Computed values

CsNaHfTe3 in C2/c
functional: r2SCAN+rVV10
magnetic moment: 0.00 μB/atom

TaSiTe in P4/nmm
functional: r2SCAN+rVV10
magnetic moment: 0.00 μB/atom

LiRh₂Pb in Fm3̄m
functional: r2SCAN meta-GGA
magnetic moment: 0.00 μB/atom

V₃Re₃RuSi in R3m
functional: r2SCAN meta-GGA
magnetic moment: 0.00 μB/atom

MoSi₂P₄ in P6₃/mmc
functional: r2SCAN meta-GGA
magnetic moment: 0.00 μB/atom

BeP₂ in I4₁/amd
functional: r2SCAN meta-GGA
magnetic moment: 0.00 μB/atom

NpTcB₄ in Pbam
functional: r2SCAN meta-GGA
remark: the magnetic order is undecided
magnetic moment: 0.51 μB/atom

NbBr5 in C2/m
functional: r2SCAN meta-GGA
magnetic moment: 0.00 μB/atom

CuAuF5 in C2/c
functional: GGA-PBE
magnetic moment: 0.00 μB/atom

Rb₄NaYO₄ in I222
functional: r2SCAN meta-GGA
magnetic moment: 0.00 μB/atom

TiSi3O8 in P3221
functional: HSE06 hybrid DFT
magnetic moment: 0.00 μB/atom

CdFeF₅ in C2/c
functional: r2SCAN+U
magnetic moment: 0.00 μB/atom

NaPt₂Se₃ in P3̄m1
functional: r2SCAN meta-GGA
magnetic moment: 0.00 μB/atom

SrCu₂FeO₄ in P4₂/mmc
functional: r2SCAN+U
magnetic moment: 0.29 μB/atom

Sc₂Ti₄Cu₃ in I4/mmm
functional: GGA-PBE
magnetic moment: 0.00 μB/atom

Bi₂ScS₄Cl in C2/m
functional: r2SCAN+D3
magnetic moment: 0.00 μB/atom